a-InGaZnO4 at a low density of 5.53 g/cm³, O atom (bonded to 1 Ga and 3 Zn at 1.87 to 2.17 Å), no defects, quench #8 | r2SCAN (remark: such values missed their lab check; a learned potential made the glass) | ¹⁷O quadrupolar coupling constant C_Q 4.64 MHz | electric field gradient asymmetry parameter 0.23